Within r2SCAN+rVV10, (2,4-dimethylpentadienyl)(ethylcyclopentadienyl)ruthenium adsorbed on a full inhibitor layer of acetylacetone (enol) (bound by Hacac + NH2* → C5H7O2* + NH3; 3.4 per nm²) on a-Si3N4 with 4.3 NH2/nm² and 4.3 NH/nm² (supercell area of 1.16 nm²) (remark: not checked against measurements; one patch of a glass that a learned potential made; the slab has a lower form) is found to have a molecular adsorption energy, E(surface + molecule) − E(surface) − E(molecule) of -0.75 eV.
Within HSE06 (relaxed in HSE06), a peroxide defect formed by hole self-trapping (charge state +2) in amorphous In-Ga-Zn-O (In:Ga:Zn = 2:1:3) (on atoms within a few Å of an O site at the top of the valence band, originally bonded to Zn at 1.88 Å, Zn at 1.91 Å, Zn at 1.93 Å, Zn at 1.99 Å, Fermi level at the conduction band minimum, against the perfect film) (remark: a learned potential made the glass; not checked against measurements, and a related check on crystals missed; one site in one model) is found to have an energy of formation for charge state +2 of 2.68 eV.
Within r2SCAN+rVV10, the reaction La-O + NH3 → La-NH2 + H-O of one molecule with one La-O bond in a-LaAlO3 (single typical site, bond length 2.59 Å, first shell of target La: 7 O, of leaving O: 1 Al and 3 La, angles to the bond at O: 92°, 99°, 102°) (remark: a learned potential made the glass; other bonds change too) is found to have a ZPE correction to the energy of the unreacted molecule next to the bond (relative to the free gas and bare glass) of 0.13 eV and a zero-point energy correction to the reaction energy (relative to the free gas and the empty glass) of 0.09 eV.
Within HSE06 on r2SCAN+rVV10 geometries, an unsupported 4-cation-layer (011) slab cleaved from ferroelectric o-HfO2 (Pca21) (polar axis [001], no adsorbates) (remark: not checked against measurements; it may have no barrier to the lower form; only metastable; the k-mesh can miss a band edge) is found to have an ionization energy I at the face with positive polarization charge of 6.41 eV, an ionisation energy at the polarisation's negative face of 7.13 eV, an EA (positive polar face) of 1.56 eV, an electron affinity of the negative polar surface of 2.28 eV and a calculated energy gap (counting any surface states) of 4.85 eV.
an O vacancy in amorphous In-Zn oxide (In:Zn = 2:1) (Fermi level at the conduction band minimum, against ½O2) was studied in DD-PBE0 (remark: a learned potential made the glass; not checked against measurements), where its σ(E_f) at the most stable site across samples, q = +2 equals 0.18 eV and its σ(E_f) at the most stable site across samples, q = 0 equals 0.18 eV.
An O atom (bonded to 4 Hf at 2.19 to 2.32 Å; 3.4 Å from the defect's centre; 4.9 Å into the amorphous HfO2 from the electrode's outer plane) at N on O's site (2.1 Å into the amorphous HfO2 from the electrode's outer plane) in a stack of amorphous HfO2 between TiN(001) electrodes with 5.2 more O per nm² was studied in r2SCAN ΔSCF (remark: atoms' shifts narrowly missed their lab check; one small model of the interface; the stack has a lower, rebuilt form), where its O 1s binding energy shift with respect to the same atom without the defect equals -0.14 eV.
wurtzite AlN with Mg on 8.33% of the cation sites and Ti on 8.33% of the cation sites ((0001) film at -2% biaxial strain, one quasi-random Al40Mg4Ti4N48 cell) was studied in r2SCAN+rVV10, where its effective coordination number (ECN) of N equals 3.9 and its d_mean(N), bond length equals 1.884 angstrom.
Within rev-vdW-DF2, the reaction cyclo[CH(SiH2)CHCHCHCH]* → (Cp)* + SiH2* on Ni/Si-terminated NiSi(010) (axes b < a < c) is found to have a d(Si–C) at the transition state for the bond being cleaved of 2.46 angstrom, a ν_imag of the transition state (magnitude, slab frozen) of 255 cm-1, a Bader charge on the adsorbate in the transition state (net) of -1.28 e and a change in forward activation energy on including zero-point energy of -0.08 eV.
Within r2SCAN on r2SCAN+rVV10 geometries, a surface O atom (bonded to H and 3 Ti; level with the adsorbate-free surface's top heavy atom) beside adsorbed atomic H on (111) surface of TiN with a full oxygen overlayer where the next nitrogen layer would lie and hydrogen on every third oxygen atom (areal coverage of 1.08 per square nanometer) (remark: an idealized termination; at best metastable, as a reacted form is lower) is found to have a Bader effective charge of oxygen in the ground state of -1.36 e and a Bader charge on core-ionised O, counting the hole's positive charge of -0.92 e.
Substitutional P on the Y site (P_Y) in trigonal YOF was studied in r²SCAN, where its nearest-neighbour P–O distance, charge state +2 equals 1.53 angstrom, its off-center displacement of P (charge state +2) equals 0.86 angstrom, its nearest-neighbour P–O distance, charge state 0 equals 1.66 angstrom and its off-center displacement of P (charge state 0) equals 0.57 angstrom.
Within ωB97M-V//r2SCAN+rVV10, SiMe3(OH) adsorbed on Si(100)-(2×1), with one OH and one H on each dimer, and every OH on the same side of the row (0.85 intact molecules per nm²) (remark: not checked against measurements) is found to have an adsorption energy, negative when adsorption is favourable of -0.83 eV.
Within transition-state theory on HSE06-D3(BJ)//r2SCAN+rVV10, the reaction [C4H9O3P]H* + HfCl4 → [C4H9O3P]HfCl3* + HCl at a full inhibitor layer of butylphosphonic acid (bound by BuPO3H2 + OH* → PC4H10O3* + H2O; 3.4 per nm²), less one molecule per cell, on amorphous SiO2 with 4.1 OH per nm² (1.45 nm² cell, gas at 10 Pa) (remark: not checked against measurements; from a constrained structure, not a true saddle; one patch of a glass that a learned potential made; the constraint may raise the top; the products lie above the transition state; the separated products may be too high; the slab has a lower form; with estimated vibrations) is found to have a log₁₀ of the net reaction rate per surface site (s⁻¹) at 150 °C, side reactions ignored of 2.1, a log₁₀ of the net reaction rate per surface site (s⁻¹) at 250 °C, side reactions ignored of 4.0 and a log₁₀ of the net reaction rate per surface site (s⁻¹) at 350 °C, side reactions ignored of 4.1.
Within ωB97M-V/SMD//B3LYP-D4 with 12 explicit outer waters, complex formation in water (C2H3O3⁻ + [In(H2O)6]³⁺ ⇌ [In(C2H3O3)(H2O)4]²⁺ + 2 H2O) (ligand, in any protonation state: glycolate) (remark: this method missed its lab check; the method's mean absolute error on like measurements is 1.8 log units) is found to have a log₁₀ K_bind (25 °C) of 4.1 and a standard reaction Gibbs energy at 25 °C of -23.4 kJ/mol.
Within r2SCAN on r2SCAN+rVV10 geometries, Mn in place of Al at the 180° domain wall on (10-10) in wurtzite AlN (the zigzag inversion boundary IDB*, charge -1, one defect per 93 Å² of wall) (remark: not checked against measurements; uncorrected for its images' field, which can attract the wall) is found to have an E_b to the domain wall (positive if attractive) of 0.041 eV and an absolute domain-to-domain energy difference of the defect of 0.000 eV.
The reaction HBpin → C6H12BO2* + H* (by C-H scission; HBpin = pinacolborane) on bare Cu(111) (0.88 nm² cell, gas at 10 Pa) was studied in transition-state theory on optB88-vdW//r2SCAN+rVV10 (remark: r2SCAN+rVV10 missed its lab check on sticking probabilities; assumes that the H is carried off; with estimated vibrations), where its log₁₀ of the net reaction rate per surface site (s⁻¹) at 150 °C, side reactions ignored equals -9.9, its log₁₀ of the net reaction rate per surface site (s⁻¹) at 250 °C, side reactions ignored equals -7.9, its log₁₀ of the net reaction rate per surface site (s⁻¹) at 350 °C, side reactions ignored equals -6.5 and its log₁₀ of the net reaction rate per surface site (s⁻¹) at 450 °C, side reactions ignored equals -5.5.
Within rev-vdW-DF2, Al(CH3CH(CH2)CH3)2* + RuCl2(CO)3* → Al(CH3CH(CH2)CH3)2Cl* + RuCl(CO)3* on the Al-terminated RuAl(100) surface (remark: this method puts whole depositions too far uphill) is found to have a reaction energy for separately adsorbed reactants and products of -1.24 eV.
the reaction Co(CO)3(NO)(g) + 9/4 SiH3Cl(g) → CoSi2(s) + 1/4 SiCl2(g) + 3 CO(g) + 7/4 HCl(g) + NH3(g) + H2O(g) was studied in optB88-vdW//rev-vdW-DF2 (remark: this method missed its lab check, putting depositions too far uphill), where its ΔE_el for the reaction equals -0.10 eV, its ΔG_rxn (200 °C, each gas at 1 bar) equals -2.19 eV, its ΔG_rxn (300 °C, each gas at 1 bar) equals -2.66 eV and its ΔG_rxn (400 °C, each gas at 1 bar) equals -3.12 eV.
Si(OEt)4 adsorbed on bare monoclinic ZrO2(-111) (0.75 intact molecules per nm²) was studied in rev-vdW-DF2//r2SCAN+rVV10 (remark: not checked against measurements), where its adsorption energy, negative when adsorption is favourable equals -2.74 eV.
Cu on the Sc site at the Σ5 (310)[001] symmetric tilt grain boundary of L1_2 Al3Sc (with 1.89 solute atoms per square nanometre) was studied in r2SCAN + Landauer transport (remark: this method missed its lab check on pure metals' clean boundaries; may not be converged), where its excess specific resistance relative to the clean boundary equals 0.7 fΩ m², its specific resistance equals 2.50 fΩ m², its mean electron reflectivity equals 59.1 % and its area-normalized Landauer conductance equals 0.2368 ×10¹⁵ S/m².
Within scalar-relativistic MP2, the Ru–Lu pair (neutral atoms, isolated) (lowest state found, head-on (180° c.m. scattering), c.m. energies) (remark: not checked against measurements; less sure, as one determinant describes the pair poorly; far from CCSD(T), as second order isn't enough) is found to have an apsis of the collision at 1 eV of 1.648 angstrom, an apsis of the collision at 3 eV of 1.599 angstrom and an apsis of the collision at 10 eV of 1.496 angstrom.
Within CCSD(T)//ωB97X-D3(BJ), the gas-phase electron–GaHCl collision process yielding the GaCl⁺ fragment ion, a neutral H atom and 2 free electrons (remark: not checked against measurements) is found to have an E_th (thermochemical, 0 K) of 10.87 eV.
MeCp adsorbed on Ir(111) precovered with 5.6 CO per nm² (A = 1.61 nm²) was studied in optB88-vdW//rev-vdW-DF2 (remark: the same calculation in rev-vdW-DF2 missed its lab check on clean surfaces), where its formation energy w.r.t. CH4(g) + H2(g) equals 4.51 eV.
Within scalar-relativistic PBE0, the Al–Pb pair (neutral atoms, isolated) (lowest state found, head-on (180° c.m. scattering), c.m. energies) (remark: not checked against measurements; lacks spin-orbit coupling, which matters here) is found to have an apsis of the collision at 1 eV of 1.998 angstrom, an apsis of the collision at 3 eV of 1.864 angstrom, an apsis of the collision at 10 eV of 1.627 angstrom, an apsis of the collision at 30 eV of 1.360 angstrom and an apsis of the collision at 100 eV of 1.068 angstrom.
gaseous NbMe (name: methylniobium) was studied in ωB97M-V//ωB97X-D3(BJ) (remark: the triplet is spin-contaminated, so the true gap may differ much), where its E(triplet) − E(quintet) equals 0.43 eV.
gaseous ZnF2 was studied in PBE0-D3(BJ), where its dipole moment (magnitude) equals 0.00 D, its E_HOMO equals -10.58 eV, its calculated H-L gap equals 8.65 eV, its ZPVE equals 10.4 kJ/mol and its S_m° (T = 298 K) equals 252 J/(mol K).
An O atom (bonded to 4 Zn; 3.78 Å from the defect) at interstitial H (charge +1; as a hydroxyl; nearest metals In at 2.6 Å, In at 2.7 Å, Zn at 3.0 Å, Zn at 3.6 Å and Zn at 3.8 Å) in low-density a-InGaZnO4 (ρ = 4.75 g/cm³) was studied in LAK on r2SCAN geometries (remark: such values missed their lab check; a learned potential made the glass), where its ¹⁷O quadrupolar coupling constant C_Q equals 1.71 MHz.
Within transition-state theory on r2SCAN+rVV10, the reaction Sc-O + H2O → Sc-OH + H-O of one molecule with one Sc-O bond in a-Sc2O3 (at one representative 2.31 Å Sc–O bond, attacked Sc coordinated by 7 O, leaving O by 4 Sc at 90°, 100° and 132° to that bond) (remark: not checked against measurements; a learned potential made the glass; other bonds change too; includes the molecule's move from another atom, where it may react more easily; rough, as the saddle's unstable mode wasn't resolved; a higher saddle may lie on the way; no tunnelling or back reaction) is found to have a decadic logarithm of the kinetic prefactor in s⁻¹ with the zero-point vibrational term at 25 °C of 12.1, a decadic logarithm of the kinetic prefactor in s⁻¹ with the zero-point vibrational term at 400 °C of 12.5 and a decadic logarithm of the kinetic prefactor in s⁻¹ with the zero-point vibrational term at 900 °C of 12.6.
Within r2SCAN-D4/SMD//B3LYP-D4 with 12 explicit outer waters, the aqueous acid–base equilibrium [PtCl2(H2O)2] ⇌ H⁺ + [PtCl2(OH)(H2O)]⁻ (remark: the same calculation in ωB97M-V/SMD missed its lab check; the method's mean absolute error on like measurements is 2.6 log units) is found to have an ionisation constant pKa at 25 °C of 3.1.
Pt adatom on suspended graphene with a 5-7 tilt grain boundary (misorientation angle 21.8°) was studied in rev-vdW-DF2 on r2SCAN+rVV10 geometries (remark: the same calculation in r2SCAN+rVV10 missed its lab check), where its E_bind at the most favourable binding site, free-atom reference, positive when bound equals 2.36 eV, its saddle-point energy for permeation relative to the free atom equals 2.48 eV, its energy of the lowest-energy site referenced to the adatom on the pristine sheet equals -0.50 eV and its energy difference between the penetration transition state and an adatom on the pristine sheet, positive if the transition state is higher equals 4.34 eV.
Within r2SCAN with semicore states, an In atom (bonded to 6 O at 2.04 to 2.57 Å) in amorphous indium gallium zinc oxide with an atomic ratio of In:Ga:Zn = 5:1:6 (defect-free, melt-quenched sample 4) (remark: such values missed their lab check, which had only other elements; a learned potential made the glass) is found to have a ¹¹⁵In quadrupolar coupling constant C_Q of -390 MHz.
the cleavage of the Si–H bond in the silicon cluster model Si(SiH3)3–H by HF in aqueous solution (3 extra explicit H2O, [etchant] = 1 M, direct route, no adduct) was studied in LC-ωPBE-D3(BJ)/SMD//B3LYP-D4 (remark: this method missed its lab check; the change with temperature is unreliable), where its decadic logarithm of the Eyring–Polanyi rate per bond in s⁻¹ at 80 °C with etchant at 1 mol dm⁻³ equals -4.8.
Within ωB97M-V//ωB97X-D3(BJ), the gas-phase dissociation CoF(OH)⁺ → CoF⁺ + OH (remark: not checked against measurements) is found to have an energy of dissociation at 0 K of 2.69 eV.